Task: estimate the transition-state theory with Eckart tunneling on PW6B95-D3(BJ)//ωB97X-D3(BJ) result for the gas-phase addition WO2Cl2 + HCl → WO(OH)Cl3 (remark: not checked against measurements; part of the path wasn't followed, so the barrier may be higher; may be far slower at low pressure).
Answer: log10 of the high-pressure-limit rate constant (cm³ molecule⁻¹ s⁻¹) at 100 °C -18.6, log10 of the high-pressure-limit rate constant (cm³ molecule⁻¹ s⁻¹) at 200 °C -17.5, log10 of the high-pressure-limit rate constant (cm³ molecule⁻¹ s⁻¹) at 300 °C -16.8 and log10 of the high-pressure-limit rate constant (cm³ molecule⁻¹ s⁻¹) at 400 °C -16.2

Task: estimate the transition-state theory with Eckart tunneling on r2SCAN-D4//ωB97X-D3(BJ) result for the gas-phase abstraction AlCl3 + SiH3 → AlCl2 + SiH3Cl.
Answer: log10 of the high-pressure-limit rate constant (cm³ molecule⁻¹ s⁻¹) at 100 °C -15.5, log10 of the high-pressure-limit rate constant (cm³ molecule⁻¹ s⁻¹) at 200 °C -15.1, log10 of the high-pressure-limit rate constant (cm³ molecule⁻¹ s⁻¹) at 300 °C -14.7 and log10 of the high-pressure-limit rate constant (cm³ molecule⁻¹ s⁻¹) at 400 °C -14.5

Q: What does transition-state theory with Eckart tunneling on r2SCAN-D4//ωB97X-D3(BJ) give for the gas-phase reaction WF6 + Si(OOH)(OSiH3)3 → W(OOSi(OSiH3)3)F5 + HF (second reactant: a molecular model of a hydroperoxide; surface modeled: silica) (remark: not checked against measurements)?
A: The log10 of the high-pressure-limit rate constant (cm³ molecule⁻¹ s⁻¹) at 100 °C is -24.3, the log10 of the high-pressure-limit rate constant (cm³ molecule⁻¹ s⁻¹) at 200 °C is -22.6, the log10 of the high-pressure-limit rate constant (cm³ molecule⁻¹ s⁻¹) at 300 °C is -21.5 and the log10 of the high-pressure-limit rate constant (cm³ molecule⁻¹ s⁻¹) at 400 °C is -20.7.

Task: estimate the transition-state theory with Eckart tunneling on CCSD(T)//ωB97X-D3(BJ) result for the vapor-phase ligand metathesis of MoO$_{2}$Br$_{2}$ with SiH$_{2}$Cl$_{2}$ giving MoH(O)$_{2}$Br and SiHBrCl$_{2}$ (remark: not checked against measurements; its basis overbinds saddles with such heavy atoms, so the barrier is probably too low).
Answer: log10 of the high-pressure-limit rate constant (cm³ molecule⁻¹ s⁻¹) at 100 °C -30.0, log10 of the high-pressure-limit rate constant (cm³ molecule⁻¹ s⁻¹) at 200 °C -26.9, log10 of the high-pressure-limit rate constant (cm³ molecule⁻¹ s⁻¹) at 300 °C -24.9 and log10 of the high-pressure-limit rate constant (cm³ molecule⁻¹ s⁻¹) at 400 °C -23.4

Task: estimate the transition-state theory with Eckart tunneling on r2SCAN-D4//ωB97X-D3(BJ) result for the addition CrO$_{2}$Cl$_{2}$(g) + H$_{2}$(g) → Cr(OH)$_{2}$Cl$_{2}$(g) (remark: not checked against measurements; needs a change of spin, so may be far slower; may be far slower at low pressure; a path in another spin may be far faster).
Answer: log10 k (k in cm³ molecule⁻¹ s⁻¹, 100 °C, singlet path, high-pressure limit) -27.7, log10 k (k in cm³ molecule⁻¹ s⁻¹, 200 °C, singlet path, high-pressure limit) -24.8, log10 k (k in cm³ molecule⁻¹ s⁻¹, 300 °C, singlet path, high-pressure limit) -22.8 and log10 k (k in cm³ molecule⁻¹ s⁻¹, 400 °C, singlet path, high-pressure limit) -21.3

Task: estimate the transition-state theory with Eckart tunneling on PBE0-D3(BJ)//ωB97X-D3(BJ) result for the gas-phase reaction Al(CH3CH(CH3)O)(CH3)2 + cyclo[OSiH2OSiH2OSiH2OSiH2] → Al(OSiH2OSiH2OSiH2OSiH2CH3)(CH3CH(CH3)O)(CH3) (second reactant: a molecular model of a siloxane ring of four Si; surface modeled: silica) (remark: not checked against measurements).
Answer: log10 of the high-pressure-limit rate constant (cm³ molecule⁻¹ s⁻¹) at 100 °C -21.2, log10 of the high-pressure-limit rate constant (cm³ molecule⁻¹ s⁻¹) at 200 °C -20.5, log10 of the high-pressure-limit rate constant (cm³ molecule⁻¹ s⁻¹) at 300 °C -19.9 and log10 of the high-pressure-limit rate constant (cm³ molecule⁻¹ s⁻¹) at 400 °C -19.5

Task: estimate the transition-state theory with Eckart tunneling on PBE0-D3(BJ)//ωB97X-D3(BJ) result for the gas-phase reaction HfCp2Cl2 + SiF(OH)(OSiH3)2 → Hf(OSiF(OSiH3)2)Cp2Cl + HCl (second reactant: a molecular model of a silanol beside a fluoride; surface modeled: silica) (remark: not checked against measurements; overstated, as the saddle lies below the reactants).
Answer: log10 of the high-pressure-limit rate constant (cm³ molecule⁻¹ s⁻¹) at 100 °C -18.1, log10 of the high-pressure-limit rate constant (cm³ molecule⁻¹ s⁻¹) at 200 °C -18.1, log10 of the high-pressure-limit rate constant (cm³ molecule⁻¹ s⁻¹) at 300 °C -18.1 and log10 of the high-pressure-limit rate constant (cm³ molecule⁻¹ s⁻¹) at 400 °C -18.0

Q: What does transition-state theory with Eckart tunneling on PBE0-D3(BJ)//ωB97X-D3(BJ) give for the gas-phase ligand exchange Si(CH3)4 + Zn(C2H5)2 → Si(CH2CH3)(CH3)3 + Zn(C2H5)(CH3) (remark: not checked against measurements)?
A: The log10 of the high-pressure-limit rate constant (cm³ molecule⁻¹ s⁻¹) at 100 °C is -44.5, the log10 of the high-pressure-limit rate constant (cm³ molecule⁻¹ s⁻¹) at 200 °C is -38.4, the log10 of the high-pressure-limit rate constant (cm³ molecule⁻¹ s⁻¹) at 300 °C is -34.4 and the log10 of the high-pressure-limit rate constant (cm³ molecule⁻¹ s⁻¹) at 400 °C is -31.5.